1. the gas-phase reaction Si(CH2tBu)(OMe)3 → Si(OMe)3 + CH2tBu: PBE0-D3(BJ) bond dissociation energy at 298 K (as an enthalpy) 376.4 kJ mol⁻¹, ΔS(298 K, 1 bar) for the reaction 210 J/(mol K)
2. the gas-phase reaction BMeCl2 → BMeCl + Cl: ωB97M-V//PBE0-D3(BJ) (remark: not checked against measurements) bond dissociation energy at 298 K (as an enthalpy) 515.7 kJ mol⁻¹, reaction Gibbs free energy at 298 K and 1 bar 472 kJ mol⁻¹, reaction Gibbs free energy at 500 K and 1 bar 442 kJ mol⁻¹, reaction Gibbs free energy at 700 K and 1 bar 411 kJ mol⁻¹
3. the gas-phase reaction SbMe2(NCO) → SbMe2 + NCO: ωB97M(2)//PBE0-D3(BJ) (remark: not checked against measurements) bond dissociation energy at 298 K (as an enthalpy) 349.7 kJ mol⁻¹
4. gas-phase reaction CoCp(CO)2 → Co(CO)2 + Cp: ωB97M(2)//PBE0-D3(BJ) (remark: not checked against measurements; far from the other functionals) bond dissociation energy at 298 K (as an enthalpy) 474.9 kJ mol⁻¹
5. the gas-phase reaction Zn(NMe2)(OH) → Zn(OH) + NMe2: PBE0-D3(BJ) (remark: not checked against measurements) bond dissociation energy at 298 K (as an enthalpy) 265.3 kJ mol⁻¹, ΔS(298 K, 1 bar) for the reaction 167 J/(mol K)
6. gas-phase reaction Sn(CF3)4 → Sn(CF3)3 + CF3: ωB97M-V//PBE0-D3(BJ) bond dissociation energy at 298 K (as an enthalpy) 258.5 kJ mol⁻¹, reaction Gibbs free energy at 298 K and 1 bar 201 kJ mol⁻¹, reaction Gibbs free energy at 500 K and 1 bar 159 kJ mol⁻¹, reaction Gibbs free energy at 700 K and 1 bar 118 kJ mol⁻¹
7. gas-phase reaction HfCl3(NEtMe) → HfCl3 + NEtMe: PBE0-D3(BJ) (remark: not checked against measurements) bond dissociation energy at 298 K (as an enthalpy) 389.4 kJ mol⁻¹, ΔS(298 K, 1 bar) for the reaction 182 J/(mol K)
8. the gas-phase reaction SiCl3(OCH2CF3) → SiCl3 + OCH2CF3: ωB97M-V//PBE0-D3(BJ) (remark: not checked against measurements) bond dissociation energy at 298 K (as an enthalpy) 487.8 kJ mol⁻¹, reaction Gibbs free energy at 298 K and 1 bar 431 kJ mol⁻¹, reaction Gibbs free energy at 500 K and 1 bar 390 kJ mol⁻¹, reaction Gibbs free energy at 700 K and 1 bar 348 kJ mol⁻¹
9. gas-phase reaction Sn(NH2)2(NMe2)2 → Sn(NH2)2(NMe2) + NMe2: ωB97M-V//PBE0-D3(BJ) (remark: not checked against measurements) bond dissociation energy at 298 K (as an enthalpy) 242.1 kJ mol⁻¹, reaction Gibbs free energy at 298 K and 1 bar 183 kJ mol⁻¹, reaction Gibbs free energy at 500 K and 1 bar 142 kJ mol⁻¹, reaction Gibbs free energy at 700 K and 1 bar 101 kJ mol⁻¹
10. gas-phase reaction Ir(MeCp)(chd) → Ir(MeCp) + chd, chd: 1,3-cyclohexadiene: CCSD(T)//PBE0-D3(BJ) (remark: not checked against measurements) bond dissociation energy at 298 K (as an enthalpy) 473.0 kJ mol⁻¹
11. gas-phase reaction In(OH)2 → In(OH) + OH: CCSD(T)//PBE0-D3(BJ) (remark: not checked against measurements) bond dissociation energy at 298 K (as an enthalpy) 162.0 kJ mol⁻¹
12. the gas-phase reaction Ti(C5Me5)F3 → Ti(C5Me5)F2 + F: ωB97M-V//PBE0-D3(BJ) bond dissociation energy at 298 K (as an enthalpy) 524.6 kJ mol⁻¹, reaction Gibbs free energy at 298 K and 1 bar 482 kJ mol⁻¹, reaction Gibbs free energy at 500 K and 1 bar 452 kJ mol⁻¹, reaction Gibbs free energy at 700 K and 1 bar 423 kJ mol⁻¹